[r²SCAN+rVV10 + SOC] Sb adatom on a freestanding 1T-phase SnS2 monolayer (remark: a carrier spreads over the cell; such values missed their lab check): (0/−) level relative to the valence band maximum = 2.16 eV, (0/−) level's depth below the conduction band minimum = -0.20 eV, ε(0/-1) − E_vac = -4.95 eV